Within r²SCAN+rVV10, C$_{7}$H$_{8}$N$_{6}$O$_{2}$S [P$\bar{1}$] is found to have an energy above hull of 335 meV/atom, a cohesive energy of 4.65 eV/atom and a density of 1.69 g/cm³.

ScPd$_{6}$Cu [P4/mmm] was studied in r²SCAN, where its bulk modulus equals 167 GPa.

HgSeCl [P$\bar{1}$] was studied in r²SCAN+rVV10, where its hole mass (at 4° from a) equals 0.18 m_e, its hole mass (at 21° from the normal to the ac plane) equals 1.4 m_e and its hole mass (at 19° from [1−1−1]) equals 7.1 m_e.

K$_{2}$NiTeO$_{6}$ [R3] was studied in r²SCAN, where its r2SCAN gap without the coupling equals 1.61 eV.